Simulation summary

| Compound | Symmetry | Theory | Thermal pressure slope ∂P_th/∂T along a at 300 K [MPa/K] | Compressive thermal stress along b per unit temperature rise in a fixed cell at 300 K [MPa/K] | c-axis thermal pressure coefficient at 300 K [MPa/K] |
|---|---|---|---|---|---|
| ZrO2 | Pca21, no. 29 | r²SCAN | 4.7 | 4.5 | 4.3 |
| Y3Pd2Si3 | Cmcm | r²SCAN | 3.3 | 3.9 | 4.0 |
| HfNi4P2 | P42/mnm, no. 136 | r²SCAN | 6.6 | 6.6 | 7.0 |
| melilite-type Ba2MgGe2O7 | - | r²SCAN | 1.9 | 1.9 | 2.1 |
| Ba5Bi3 | P63/mcm, no. 193 | r²SCAN+rVV10 | 1.3 | 1.3 | 1.5 |
| Ba2MoO5 | Pna21, no. 33 | r²SCAN | 2.9 | 3.2 | 2.7 |
| Cu3Sn | P63/mmc, no. 194 | r²SCAN | 6.8 | 6.8 | 7.1 |
| La2Pd2O5 | P42/m, no. 84 | r²SCAN | 3.6 | 3.6 | 3.8 |
| TiCuSn | P63mc, no. 186 | r²SCAN | 4.5 | 4.5 | 1.3 |
| AgGaSeS | I212121, no. 24 | r²SCAN | 1.2 | 1.6 | 0.88 |
| ZrAl8C7 | R-3m, no. 166 | r²SCAN | 2.8 | 2.8 | 3.6 |
| V5Sb4 | I4/m, no. 87 | r²SCAN | 1.8 | 1.8 | 2.6 |